DFT results

We ran r2SCAN+rVV10 on Sc3InSe6 in C2/c and found that its volume is 24.2 Å³ per atom.

We ran hybrid DFT (HSE06) on Ba3IrO6 in R-3 and found that its volume is 17.6 Å³ per atom.

When Ac4Ni5Hf4Sn3Sb2F10 in P3m1 is calculated with hybrid DFT (HSE06), the formation energy is -2.48 eV per atom.

When manganous ferrite (MnFe2O4) in P-3m1 is calculated with r2SCAN+U+rVV10, the formation energy is -1.73 eV per atom. Measurements on MnFe2O4 (spinel, Fd-3m) find a formation enthalpy of -293.5 kcal/mol (298 K, galvanic cell EMF).

When Ga2CrO5 in P-1 is calculated with r2SCAN+U, the formation energy is -2.06 eV per atom.

When FeRuO4 in P21/c is calculated with DFT (r2SCAN), the volume is 10.3 Å³ per atom.

We ran r2SCAN+rVV10 on the (211) surface plane of gallium monoselenide (GaSe) in I-4 and found that its surface energy is 0.53 J/m².

We ran DFT (r2SCAN) on LaAlSi in I41md and found that its shear modulus is 60 GPa and its Young's modulus is 144 GPa.

We ran r2SCAN+rVV10 on PbSc2Se4 in Pnma and found that its net magnetic moment is 0.00 μB per atom.

We ran DFT (r2SCAN) on Ge2WSe7 in Pc and found that its density is 4.83 g/cm³, its energy above competing phases is 33 meV/atom and its cohesive energy is 3.68 eV/atom.

When CuNiF8 in P2/c is calculated with DFT (r2SCAN), the net magnetic moment is 0.00 μB per atom.

When Ba2Sc2Te5 in C2/m is calculated with DFT (r2SCAN), the net magnetic moment is 0.00 μB per atom.